DFT results

Within RPA@PBEsol//r2SCAN+rVV10, the reaction HCl(g) → HCl(surface, split or whole) on Si₃N₄(101̄0) (β phase, clean surface + 4.5 adsorbed HCl per nm²) (1.32 nm² surface cell) (remark: not checked against measurements; a rebuilt layer, which a real surface needn't reach) is found to have an average reaction energy from zero to this coverage of -3.69 eV.

Within r2SCAN+rVV10, the reaction H(surface) + HF(g) → F(surface) + H2(g) on Si₀.₅Ge₀.₅(100)-(2×1) surface with one H on each dimer atom, after F has replaced 4.9 H per nm² (1.23 nm² surface cell) (remark: this method missed its lab check on metals; a rebuilt layer, which a real surface needn't reach; one random arrangement of the alloy) is found to have an average reaction energy from zero to this coverage of -0.85 eV and a ΔEr averaged over the coverage interval starting at 3.3 nm⁻² and ending at this coverage of -0.48 eV.

Within rev-vdW-DF2//r2SCAN+rVV10, the reaction 1/2 I2(g) → I(surface) on initially clean Ir(111) after adsorption of 5.2 I atoms per nm² (0.76 nm² surface cell) (remark: r2SCAN+rVV10 missed its lab check) is found to have an average reaction energy from zero to this coverage of -1.84 eV and a ΔEr averaged over the coverage interval starting at 3.9 nm⁻² and ending at this coverage of -1.72 eV.

Within r2SCAN+rVV10, the reaction Cl(g) → Cl(surface) on initially clean Cu(100) after adsorption of 3.9 Cl atoms per nm² (1.01 nm² surface cell) (remark: this method missed its lab check) is found to have an average reaction energy from zero to this coverage of -3.81 eV.

The reaction O(surface) + H2S(g) → S(surface) + H2O(g) on S-substituted monoclinic HfO₂(1̄11) (5.3 O/nm² replaced, initially bare surface) (1.31 nm² surface cell) was studied in RPBE//r2SCAN+rVV10 (remark: not checked against measurements), where its average reaction energy from zero to this coverage equals 0.29 eV and its ΔEr averaged over the coverage interval starting at 3.1 nm⁻² and ending at this coverage equals 0.64 eV.

Within HSE06//r2SCAN+rVV10, the reaction OH(surface) + 1/2 Br2(g) → Br(surface) + 1/2 O2(g) + 1/2 H2(g) on rearranged hydroxylated hexagonal La₂O₃(0001) surface with OH groups, after substitution of Br for 10.0 OH per nm² (1.20 nm² surface cell) (remark: not checked against measurements; a rebuilt layer, which a real surface needn't reach) is found to have an average reaction energy from zero to this coverage of 1.20 eV.

Within rev-vdW-DF2//r2SCAN+rVV10, the reaction O(surface) + F2(g) → 2 F(surface) + 1/2 O2(g) on initially clean α-MoO₃(010) after 1:2 replacement of oxygen by fluorine (3.1 O nm⁻² replaced) (1.29 nm² surface cell) (remark: not checked against measurements; a rebuilt layer, which a real surface needn't reach; the slab may be too thin) is found to have an average reaction energy from zero to this coverage of -3.30 eV.

The reaction 1/2 H2(g) → H(surface) on initially clean Ni(111) after adsorption of 6.4 H atoms per nm² (0.62 nm² surface cell) was studied in rev-vdW-DF2//r2SCAN+rVV10 (remark: r2SCAN+rVV10 missed its lab check; its electronic state is in doubt), where its average reaction energy from zero to this coverage equals -0.54 eV and its ΔEr averaged over the coverage interval starting at 4.8 nm⁻² and ending at this coverage equals -0.56 eV.

The reaction OH(surface) + HF(g) → F(surface) + H2O(g) on low (α) cristobalite SiO₂(101) with 4.9 nm⁻² single silanols, after F substitution of 4.9 nm⁻² OH (1.63 nm² surface cell) was studied in r2SCAN+rVV10 (remark: not checked against measurements), where its average reaction energy from zero to this coverage equals -0.34 eV and its ΔEr averaged over the coverage interval starting at 3.7 nm⁻² and ending at this coverage equals -0.33 eV.

Within HSE06//r2SCAN+rVV10, the reaction H2O(g) → O(surface) + H2(g) on diamond(100)(2×1) + 7.9 O/nm², adsorbed on the bare symmetric-dimer surface (1.01 nm² surface cell) (remark: r2SCAN+rVV10 missed its lab check on metals; a rebuilt layer, which a real surface needn't reach; r2SCAN+rVV10's magnetism here may be an artefact) is found to have an average reaction energy from zero to this coverage of -0.12 eV.

The reaction HCl(g) → HCl(surface, split or whole) on rearranged bare β-Ga₂O₃(010) after HCl adsorption to a coverage of 5.1 nm⁻² (1.37 nm² surface cell) was studied in RPBE//r2SCAN+rVV10 (remark: not checked against measurements; a rebuilt layer, which a real surface needn't reach), where its average reaction energy from zero to this coverage equals -1.26 eV and its ΔEr averaged over the coverage interval starting at 2.9 nm⁻² and ending at this coverage equals -0.55 eV.

The reaction HF(g) → F(surface) + 1/2 H2(g) on initially clean Al(110) after adsorption of 4.4 F atoms per nm² (0.90 nm² surface cell) was studied in RPBE//r2SCAN+rVV10 (remark: r2SCAN+rVV10 missed its lab check; a rebuilt layer, which a real surface needn't reach), where its average reaction energy from zero to this coverage equals -1.57 eV.

The reaction OH(surface) + 1/2 Cl2(g) → Cl(surface) + 1/2 O2(g) + 1/2 H2(g) on hydroxylated anatase TiO2(001), with 4.7 terminal OH per nm², after replacing 4.7 OH per nm² by Cl (1.28 nm² cell) was studied in rev-vdW-DF2//r2SCAN+rVV10 (remark: not checked against measurements), where its average reaction energy from zero to this coverage equals 1.58 eV.

The reaction 1/2 F2(g) → F(surface) on F-covered InP(110) at a coverage of 16.3 F atoms/nm², starting from the clean surface (1.47 nm² surface cell) was studied in rev-vdW-DF2//r2SCAN+rVV10 (remark: r2SCAN+rVV10 missed its lab check on metals; a rebuilt layer, which a real surface needn't reach), where its average reaction energy from zero to this coverage equals -3.28 eV and its ΔEr averaged over the coverage interval starting at 12.2 nm⁻² and ending at this coverage equals -3.25 eV.

The reaction HF(g) → HF(surface, split or whole) on hydroxyl-terminated bixbyite Y₂O₃(111) (3.1 bridging OH nm⁻²) with an additional 4.1 HF nm⁻² adsorbed (1.94 nm² surface cell) was studied in r2SCAN+rVV10 (remark: not checked against measurements), where its average reaction energy from zero to this coverage equals -2.34 eV and its ΔEr averaged over the coverage interval starting at 3.1 nm⁻² and ending at this coverage equals -2.20 eV.

The reaction HCl(g) → Cl(surface) + 1/2 H2(g) on initially bare Mo(100), after adsorbing 1.3 Cl per nm² (0.79 nm² cell) was studied in rev-vdW-DF2//r2SCAN+rVV10 (remark: r2SCAN+rVV10 missed its lab check; a rebuilt layer, which a real surface needn't reach; r2SCAN+rVV10's magnetism here may be an artefact), where its average reaction energy from zero to this coverage equals -2.30 eV.

Within HSE06//r2SCAN+rVV10, the reaction HBr(g) → HBr(surface, split or whole) on w-ZnO(101̄0) (wurtzite) following HBr adsorption on the clean surface to θ = 6.0 nm⁻² (1.34 nm² surface cell) (remark: not checked against measurements; a rebuilt layer, which a real surface needn't reach) is found to have an average reaction energy from zero to this coverage of -1.93 eV and a ΔEr averaged over the coverage interval starting at 4.5 nm⁻² and ending at this coverage of -1.06 eV.

Within rev-vdW-DF2//r2SCAN+rVV10, the reaction H(surface) + 1/2 I2(g) → I(surface) + 1/2 H2(g) on H-terminated Si(100)-(2×1), one H per dimer atom, after substituting I for 6.8 H per nm² (1.18 nm² surface cell) (remark: r2SCAN+rVV10 missed its lab check on metals) is found to have an average reaction energy from zero to this coverage of -0.80 eV.

The reaction 1/2 Cl2(g) → Cl(surface) on Cl-covered RuAl(110) at a coverage of 4.0 Cl atoms/nm², starting from the clean surface (1.00 nm² surface cell) was studied in RPBE//r2SCAN+rVV10 (remark: r2SCAN+rVV10 missed its lab check; r2SCAN+rVV10's magnetism here may be an artefact), where its average reaction energy from zero to this coverage equals -1.80 eV and its ΔEr averaged over the coverage interval starting at 1.0 nm⁻² and ending at this coverage equals -1.80 eV.

Within (RPA+rSE)@PBEsol//r2SCAN+rVV10, the reaction 1/2 H2(g) → H(surface) on initially clean Ge(100)-p(2×2) with buckled dimers after adsorption of 7.8 H atoms per nm² (1.28 nm² surface cell) (remark: r2SCAN+rVV10 missed its lab check on metals; a rebuilt layer, which a real surface needn't reach) is found to have an average reaction energy from zero to this coverage of -0.48 eV.

The reaction N(g) → N(surface) on initially clean Ru(0001) after adsorption of 7.9 N atoms per nm² (0.76 nm² surface cell) was studied in RPBE//r2SCAN+rVV10 (remark: r2SCAN+rVV10 missed its lab check), where its average reaction energy from zero to this coverage equals -5.27 eV.

Within r2SCAN+rVV10, the reaction 1/2 N2(g) → N(surface) on initially bare NiAl(110), after adsorbing 17.3 N per nm² (0.92 nm² cell) (remark: this method missed its lab check; a rebuilt layer, which a real surface needn't reach) is found to have an average reaction energy from zero to this coverage of -0.59 eV and a ΔEr averaged over the coverage interval starting at 13.0 nm⁻² and ending at this coverage of -0.42 eV.

The reaction N(surface) + O2(g) → 2 O(surface) + 1/2 N2(g) on initially bare TiN(100), after replacing 8.4 N per nm² by 2 O each (0.71 nm² cell) was studied in RPBE//r2SCAN+rVV10 (remark: not checked against measurements; a rebuilt layer, which a real surface needn't reach), where its average reaction energy from zero to this coverage equals -5.85 eV.

The reaction 1/2 H2(g) → H(surface) on monolayer MoS₂ with 11.5 × 10¹⁴ cm⁻² of adsorbed hydrogen (1.40 nm² surface cell) was studied in r2SCAN+rVV10 (remark: not checked against measurements; a rebuilt layer, which a real surface needn't reach), where its average reaction energy from zero to this coverage equals 0.85 eV and its ΔEr averaged over the coverage interval starting at 8.6 nm⁻² and ending at this coverage equals 0.72 eV.